First-principles data

crystal, space group, case, observed, theory, remark, result
KIn4SnTe6, P-3m1, -, -, r2SCAN+rVV10, -, volume 31.2 Å³/atom
CsInTe2, I4/mcm, -, -, r2SCAN+rVV10, -, formation energy -0.92 eV/atom
HfFe4P12, Im-3, -, -, DFT-r2SCAN, -, volume 13.5 Å³/atom
Li2MgCrRe2B6P12, Cm, "(130) surface, no spin", -, DFT-r2SCAN, may be polar, surface energy 1.81 J/m2
scheelite-type lutetium orthovanadate, I41/a, -, -, DFT-r2SCAN, -, lattice thermal conductivity in its best direction at 300 K by the Boltzmann equation in r2SCAN 6.74 W/(m K)
dicobalt boride, I4/mcm, -, "saturation moment per atom = 0.507 μB (Al2Cu type, bulk magnetic measurements)", DFT-r2SCAN, -, net magnetic moment 0.89 μB/atom
AgAl4, R-3m, -, -, DFT-r2SCAN, -, shear modulus 43 GPa; Young's modulus 112 GPa
SbSe, P21/m, -, -, r2SCAN+rVV10, -, formation energy -0.22 eV/atom
CuAu-ordered Ga0.5Al0.5N, -, -, -, DFT-HSE06, -, volume 10.9 Å³/atom
MgNiO3, R-3, "temperature: 300, mass of: Ni, mass: 24.3", -, "Boltzmann equation in r2SCAN+U, with Ni's mass set to 24.3", -, "mean lattice thermal conductivity at 300 K by the Boltzmann equation in r2SCAN+U, with one element's mass changed 24.21 W/(m K); lattice thermal conductivity in its best direction at 300 K by the Boltzmann equation in r2SCAN+U, with one element's mass changed 26.10 W/(m K); lattice thermal conductivity in its worst direction at 300 K by the Boltzmann equation in r2SCAN+U, with one element's mass changed 20.43 W/(m K); ratio of the best direction's lattice thermal conductivity to the worst's at 300 K by the Boltzmann equation in r2SCAN+U, with one element's mass changed 1.28; mean lattice thermal conductivity with one isotope of each element at 300 K by the Boltzmann equation in r2SCAN+U, with one element's mass changed 24.81 W/(m K); mean width of the phonons, as a share of their frequency, at 300 K by the Boltzmann equation in r2SCAN+U, with one element's mass changed 0.69 %"
Si3As4, C2/m, -, -, DFT-r2SCAN, -, shear modulus 16 GPa; Young's modulus 37 GPa
CaTiTaVCo2RuSb4, R3m, -, -, DFT-r2SCAN, -, net magnetic moment 0.00 μB/atom